Simulation summary

Nb₂ZrC₃ in P3̄m1
functional: r2SCAN meta-GGA
superconducting gap variation across the Fermi surface (r2SCAN, SOC-corrected where applicable): 20 %
London magnetic penetration depth of the defect-free crystal (r2SCAN plus any SOC correction): 48 nm
coherence length ξ of the defect-free superconductor from r2SCAN, with any correction for spin-orbit interaction: 66 nm
λ_ep⟨(ħω)²⟩ in r²SCAN, including any correction for spin–orbit coupling: 1233 meV²
logarithmic average phonon frequency ω_log in r2SCAN, including any spin-orbit correction: 29.0 meV